First-principles data

We ran HSE06 on an O vacancy in the interfacial region between HfO2 and the In-terminated InP(001) substrate (2.1 Å into the amorphous HfO2 from interface 1, the upper cation-terminated (001) face of InP against HfO2, at a site bonded to 3 Hf) (remark: one site in one model; a metastable level; includes a wider rearrangement of the stack; the carrier is trapped on other atoms nearby; not converged with the cell's size; this method missed its lab check; includes rebonding) and found that its Franck–Condon (vertical) charge transition level, 0 → +1, above the InP valence band edge is 0.30 eV, its E_rel (q: 0 → +1, after the vertical transition) is 0.39 eV and its ΔQ (+1/0) is 15.5 amu^½ Å.